[optB88-vdW//rev-vdW-DF2] CO adsorbed on Ir(211) precovered with 5.5 O per nm², 1.09 nm² cell (remark: the same calculation in rev-vdW-DF2 missed its lab check on clean surfaces): adsorption energy (negative if bound) = -1.94 eV, change in adsorption energy from the clean surface (positive if weaker) = 0.46 eV
[rev-vdW-DF2] Al(CH3CH(CH2)CH3)F2* on Al-terminated Ni2Al3(10-11) (remark: this method missed its lab check): adsorption energy (negative if bound) = -2.44 eV, formation energy (against Al(s), CH4(g), HF(g) and H2(g)) = -2.56 eV
[RPBE-D3//r2SCAN+rVV10] HNMe2 adsorbed on fluorinated bixbyite In2O3(111), with 10.1 F per nm², molecular adsorption, coverage 0.56 nm⁻² (remark: not checked against measurements; one of several forms of this termination): adsorption energy (negative if bound) = -1.50 eV
[RPBE-D3//r2SCAN+rVV10] InMe3 adsorbed on amorphous Si3N4 with 4.3 F and 4.3 NH per nm², molecular adsorption, coverage 0.86 nm⁻² (remark: not checked against measurements; one small patch, and a learned potential made the glass; the surface is metastable, as it has a lower form): adsorption energy (negative if bound) = -0.67 eV
[r2SCAN+rVV10//rev-vdW-DF2] CHCCCH adsorbed on Rh(100) (remark: the same calculation in rev-vdW-DF2 missed its lab check): adsorption energy (negative if bound) = -5.57 eV, formation energy (against CH4(g) and H2(g)) = 4.16 eV
[RPBE-D3//r2SCAN+rVV10] Pt(MeCp)Me3 adsorbed on hydroxylated wurtzite ZnO(0001), with 5.6 bridging OH per nm², coverage 0.92 per nm², intact (remark: not checked against measurements; partly dissociated, with a bond stretched by over 18%; the slab has an unscreened polarization field; a bond of the surface opens): adsorption energy (negative if bound) = -1.81 eV
[HSE06-D3//r2SCAN+rVV10] Ta(NMe2)5 adsorbed on aminated monoclinic HfO2(001), with 3.8 bridging NH2 and 3.8 bridging OH per nm², molecular adsorption, coverage 0.95 nm⁻² (remark: not checked against measurements; the surface is metastable, as it has a lower form): adsorption energy (negative if bound) = -1.34 eV
[ωB97M-V//r2SCAN+rVV10] MoF6 on fluorinated anatase TiO2(101) (5.2 terminal and 5.2 bridging F per nm²), molecular adsorption, coverage 0.86 nm⁻² (remark: not checked against measurements): adsorption energy (negative if bound) = -0.29 eV